Computed values

At the GGA-PBE level, GaAlN2 [P3m1] (remark: without LO-TO splitting) shows a highest-frequency Γ mode without LO–TO splitting of 684 cm⁻¹.

At the GFN1-xTB (tight binding) level, AlAsB5N5 [#8] shows an atomic volume of 11.7 A^3/atom.

According to GGA-PBE, RuIr [Cmmm] has a D(E) averaged from about 0.2 eV below to about 0.2 eV above EF of 1.477 states/eV per atom, a Fermi-surface average of vF of 4.813 10⁵ m/s, a spin polarisation near the Fermi level of -23.21 % and a largest single-site spin moment (m_max) of 0.684 μB.

At the PET-OMat-S (machine-learned potential) level, Al3N4Sc [#8] (-1% biaxial strain in the (100) plane) shows an atomic volume of 11.4 A^3/atom.

According to GFN1-xTB (tight binding), Ge4Si [#74] has an atomic volume of 23.8 A^3/atom.

According to r²SCAN, AlCoCu2 [#164] has an atomic volume of 12.2 A^3/atom.

At the SevenNet-0 (machine-learned potential) level, Cs2F6Th [#189] shows an elastic stiffness constant C44 of 10.25 GPa, a Voigt-Reuss-Hill Poisson ratio ν_VRH of 0.328, a polycrystalline P-wave velocity of 3.295 km/s, a vt (polycrystal) of 1.667 km/s and a θD^el of 204.8 K.

According to DFT-LDA, a two-dimensional crystal of AlBr6Cr (on the lattice of CrFeBr6) has an ionization potential of 6.65 eV.